Computed values

When TiTaC2 in P4/mmm, #123 is calculated with PBE, the N(E) within ~0.2 eV of EF is 0.303 states/eV per atom and the average band velocity magnitude at EF is 6.857 10⁵ m/s.

When PtLiSi in F-43m, #216 (+3% biaxial strain in (001), no Poisson relaxation) is calculated with PBEsol, the N(E) within ~0.2 eV of EF is 0.458 states/eV per atom, the average band velocity magnitude at EF is 8.002 10⁵ m/s, the total energy per atom referenced to zero strain is 18.81 meV/atom and the mean biaxial stress (tension positive) is 6.442 GPa.

When TaNbN2 in P4/mmm is calculated with r²SCAN (remark: doubtful), the N(E) within ~0.2 eV of EF is 0.438 states/eV per atom and the average band velocity magnitude at EF is 8.298 10⁵ m/s.

We ran LAK on CdSnS2 in P4/mmm and found that its N(E) within ~0.2 eV of EF is 0.137 states/eV per atom.

We ran PBE on CsRb in P4/mmm, #123 (under biaxial strain of +2% in the (100) plane) and found that its N(E) within ~0.2 eV of EF is 0.993 states/eV per atom, its average band velocity magnitude at EF is 4.625 10⁵ m/s, its total energy per atom referenced to zero strain is 1.450 meV/atom and its mean biaxial stress (tension positive) is 0.101 GPa.

We ran PBEsol on Hf5C2N3 in R-3m, #166 and found that its N(E) within ~0.2 eV of EF is 0.225 states/eV per atom.

When CrB-type HfAl in Cmcm is calculated with PBEsol, the N(E) within ~0.2 eV of EF is 0.552 states/eV per atom and the average band velocity magnitude at EF is 4.907 10⁵ m/s.

When Cu2TeSe in P-6m2, #187 (under biaxial strain of -2% in the (0001) plane) is calculated with revPBE, the N(E) within ~0.2 eV of EF is 0.626 states/eV per atom, the total energy per atom referenced to zero strain is 3.930 meV/atom and the mean biaxial stress (tension positive) is -1.330 GPa.

When LiCa2Mg in Fm-3m, #225 is calculated with PBEsol, the N(E) within ~0.2 eV of EF is 1.101 states/eV per atom and the average band velocity magnitude at EF is 4.395 10⁵ m/s.

When Hf3MoN4 in Cmmm is calculated with PBEsol, the N(E) within ~0.2 eV of EF is 0.278 states/eV per atom, the arithmetic mean of the Voigt and Reuss shear moduli is 172.9 GPa, the Hill-averaged Young's modulus is 434.0 GPa, the Poisson's ratio (Hill) is 0.255, the polycrystalline longitudinal sound velocity is 6.377 km s⁻¹ and the polycrystalline shear wave velocity is 3.658 km s⁻¹.

When NaCd2 in Fd-3m is calculated with PBE (remark: doubtful), the N(E) within ~0.2 eV of EF is 0.351 states/eV per atom.

We ran r²SCAN on Fe3Si in Pm-3m, #221 and found that its N(E) within ~0.2 eV of EF is 0.486 states/eV per atom, its average band velocity magnitude at EF is 4.743 10⁵ m/s, its spin polarization near EF is -1.15 % and its largest local magnetic moment (spin contribution) is 2.605 μ_B. In experiments on Fe3Si (Cu2MnAl type, Fm-3m), the ordered moment is 2.15 μB (for Fe, Fe II site).

When PbHgO2 in Pmma, #51 is calculated with PBE+D3(BJ), the N(E) within ~0.2 eV of EF is 0.220 states/eV per atom.

When NbTaTi2Si4 in Pmm2, #25 is calculated with PBE, the N(E) within ~0.2 eV of EF is 0.550 states/eV per atom.

When SnMoSe4 in P-6m2 (+0.75% biaxial strain in the (0001) plane) is calculated with LDA, the N(E) within ~0.2 eV of EF is 0.315 states/eV per atom.

When Nb3Ir in Pm-3n (+2.4% biaxial strain in the (001) plane) is calculated with r²SCAN (remark: doubtful: the k-mesh, or the interpolation on it, may be too coarse), the N(E) within ~0.2 eV of EF is 0.583 states/eV per atom.